{"compound": "SiH3SiH on the mixed cobalt/silicon-terminated CoSi (100) surface", "method": "rev-vdW-DF2", "shortest bond from adsorbate Si to surface Co [Å]": 2.31, "shortest bond from adsorbate Si to surface Si [Å]": 2.70, "shortest bond from adsorbate H to surface Co [Å]": 1.53, "longest Si-H bond length within the adsorbate [Å]": 1.79, "Si-Si bond length within the adsorbate [Å]": 2.44}